First-principles data

MgMnV2O6 (C2/c) by r2SCAN+U => mean electron effective mass 7.90 m_e
Cu3LaSe3 (#148) by r2SCAN meta-GGA => mean electron effective mass 0.88 m_e
C3H9Al3NO14P3 (#9) by r2SCAN+rVV10 => mean electron effective mass 15.00 m_e
Sr2Al2GeO7 (P21) by r2SCAN meta-GGA => mean electron effective mass 0.46 m_e
CH3N2ORb (#61) by r2SCAN+rVV10 => mean electron effective mass 0.67 m_e
AlMg14CuO16 (#123) by r2SCAN meta-GGA => mean electron effective mass 0.37 m_e
GaTc3O12 (R3c) by r2SCAN meta-GGA => mean electron effective mass 17.00 m_e
MoRb2BrCl6 (#1) by r2SCAN+U+rVV10 => mean electron effective mass 14.00 m_e
CoAgTlBr4 (#82) by r2SCAN+U+rVV10 => mean electron effective mass 27.00 m_e
K3SmB2O6 (#62) by r2SCAN meta-GGA => mean electron effective mass 0.57 m_e
UNaS3 (#11) by r2SCAN+rVV10 => mean electron effective mass 37.00 m_e
V3O5F (#7) by r2SCAN+U => mean electron effective mass 4.00 m_e